DFT results

formula & space group & system & method & remark & result \\
\hline
P2₁/c Ca₃WO₆(010)/Fddd Sc₂Se₃(001) interface & - & - & r2SCAN+rVV10 & - & work of separation 1.52 J/m²; shortest distance across 1.93 Å; interface dipole -0.189 eV \\
Fm-3m Al(100)/R-3m B(11-20) interface & - & - & r2SCAN+rVV10 & this method failed a lab check: work of separation & work of separation 2.66 J/m² \\
P4/nmm PrSF(001)/Fd-3m Si(100) interface, lattice match 3 & - & - & r2SCAN+rVV10 & - & shortest distance across 2.28 Å; interface dipole 0.0395 eV \\
Ca on Si(001) & - & - & r²SCAN & - & interface energy -0.514 J/m² \\
Si₀.₁₈₇₅Ge₀.₈₁₂₅/Si₀.₃₇₅Ge₀.₅Sn₀.₁₂₅, coherently strained to (001)-oriented Si₀.₅Ge₀.₅ & - & - & HSE06+SOC & - & electron barrier from the first layer into the second -0.147 eV; hole barrier from the first layer into the second -0.0891 eV; computed first layer's gap 0.812 eV; computed second layer's gap 0.576 eV \\
Fd-3m Si(100)/Cmc2₁ Bi₂SiO₅(100) interface & - & - & r2SCAN+rVV10 with HSE06 band edges & - & valence offset (film less substrate) 2.01 eV; conduction offset (film less substrate) -0.607 eV \\
In₂Sc₆N & Fm-3m & partner: Mg(0001) & r2SCAN+rVV10 & - & work of adhesion to Mg(0001) by r2SCAN+rVV10 1.90 J/m²; wetting ratio with Mg(0001) by r2SCAN+rVV10 1.34; energy of the interface with Mg(0001) by r2SCAN+rVV10 0.14 J/m² \\
Ru₂YSi₂ & I4/mmm & - & GGA-PBEsol & - & magnetic moment 0.0 μB/atom \\